r²SCAN run on InGaZnO4 (amorphous, quench rate = 270 K/ps), 96 O atoms, quenched structure 5, no defects (remark: such values missed their lab check; a learned potential made the glass) finished: mean absolute ¹⁷O quadrupolar coupling constant C_Q over all sites = 3.56 MHz, average absolute nuclear quadrupole coupling constant (C_Q) of ¹⁷O for the 51 sites with 3-fold metal coordination = 4.66 MHz, average absolute nuclear quadrupole coupling constant (C_Q) of ¹⁷O for the 44 sites with 4-fold metal coordination = 2.28 MHz